Simulation summary

Calculations on a sheet of Co2I3Cl with PET-OMat-S (machine-learned potential) yield an energy of mixing from CoCl2 and CoI2 as such sheets of 22.08 meV/atom.